Simulation summary

compound	symmetry	case	theory	remark	result	experimental value
As$_{2}$CaCu$_{2}$	P-3m1, trigonal	-	r²SCAN	-	c-axis resistivity–mean free path product 33.64 10⁻¹⁶ Ω m²	-
cubic AlP	-	[111] axis strained by +3.6%, remaining dimensions unchanged	HSE	-	calculated bandgap energy 2.28 eV	unstrained AlP (zincblende, F-43m): band gap = 2.45 eV (298 K, indirect)
SnSe2	Fd-3m	-	PET-OMat-S (machine-learned potential)	doubtful: it includes the strain energy of another functional's geometry	ΔE vs. 1T structure -3.08 meV per atom	-
Cu$_{4}$LaZn$_{2}$	I4/mmm, tetragonal	-	PET-OMat-S (machine-learned potential)	-	lowest optical phonon frequency at Γ (imaginary shown as negative) 93.96 cm^-1	-
Ca2Pd3	Immm	-	r²SCAN	-	formation energy per atom -0.70 eV/atom	-
P$_{4}$Ti	C2/m, monoclinic	-	GGA-PBEsol	-	density of electronic states g(E) within roughly 0.2 eV on either side of the Fermi level 0.450 states/eV per atom; Voigt–Reuss–Hill shear modulus 71.14 GPa; E$_{VRH}$ 176.4 GPa; isotropically averaged Drude plasma energy 3.784 eV; product of resistivity and electron mean free path, averaged over directions 16.85 10⁻¹⁶ Ω m²; ν$_{VRH}$ 0.239	-
LaRu2B2	Fddd	-	SevenNet-l3i5 (machine-learned potential)	-	mean atomic volume 15.3 Å³ per atom	-
Sc2InN3	I4/mmm	-	r²SCAN	-	mean atomic volume 11.9 Å³ per atom	-
B$_{3}$Mo	R-3m, rhombohedral	(0001)-plane biaxial strain: +2.4%	CHGNet 0.3.0 (machine-learned potential)	-	mean atomic volume 9.4 Å³ per atom	-
Be$_{2}$Cd$_{2}$S$_{3}$Te	R3m, rhombohedral	-	HISS	-	mean atomic volume 21.6 Å³ per atom	-
Ag$_{2}$Al$_{2}$S$_{3}$Se	C2, monoclinic	-	MGGAC	-	electron effective mass 0.26 mₑ	-
ZnZr$_{5}$	P-62m, hexagonal	-	HSE	-	calculated bandgap energy 0.00 eV	-
costibite CoSbS	Pmn21	-	MS2	doubtful: it includes the strain energy of another functional's geometry	formation energy per atom -0.49 eV/atom	-
RhV	Pm-3m, cubic	-	BLYP	-	net spin moment 0.89 Bohr magnetons per atom	-
AlAsN$_{2}$Ti$_{4}$	P-6m2, hexagonal	-	GGA-PBEsol	-	formation energy per atom -1.35 eV/atom	-
O$_{4}$PRb$_{2}$Tl	Imm2, orthorhombic	-	r²SCAN	-	calculated lowest direct band-gap energy E$_{dir}$ 4.316 eV	-
CuP$_{2}$SbTi$_{2}$	Pmm2, orthorhombic	-	SG4	-	density of electronic states g(E) within roughly 0.4 eV on either side of the Fermi level 0.699 states/eV per atom; energy of mixing ΔE$_{mix}$ (reference states: CuTi$_{2}$Sb$_{3}$ and CuTi$_{2}$P$_{3}$, both in space group P-4m2) 82.29 meV per atom	-
GaInS$_{2}$	R3m, rhombohedral	uniaxial strain ε = +0.5% along [0001]	HSE06+D3(BJ)	without LO-TO splitting	highest Γ-point phonon frequency 350 cm^-1	-
OSnZr$_{3}$	Pm-3m, cubic	-	BLYP	-	density of electronic states g(E) within roughly 0.2 eV on either side of the Fermi level 1.487 states/eV per atom	-
wurtzite CdSe	P6$_{3}$mc, hexagonal	uniaxial strain ε = +1% along [1-100]	GGA-PBEsol	-	calculated lowest direct band-gap energy E$_{dir}$ 0.514 eV	unstrained CdSe (P63mc): band gap = 1.7 eV (bulk)
chalcopyrite AgAlSe$_{2}$	-	-	HSE	-	calculated lowest direct band-gap energy E$_{dir}$ 2.329 eV	band gap = 2.55 eV (chalcopyrite)
AlHg$_{2}$KS$_{4}$	I222, orthorhombic	-	mBEEF	-	mean atomic volume 27.7 Å³ per atom	-
L12 Pt3Ag	Pm-3m	+0.8% biaxial strain in the (001) plane	HSE	-	Fermi-surface average of v$_{F}$ 5.482 10⁵ m/s; E(ε) − E(0) 0.935 meV per atom; average of the two in-plane principal stresses (tension taken as positive) 1.218 GPa	-
CuHfTi	I4mm, tetragonal	uniaxial strain ε = -1.5% along [100]	GGA-PBEsol	-	density of electronic states g(E) within roughly 0.2 eV on either side of the Fermi level 0.582 states/eV per atom; Fermi-surface average of v$_{F}$ 3.468 10⁵ m/s; E(ε) − E(0) 1.610 meV per atom; σ (uniaxial, tension positive) -2.165 GPa	-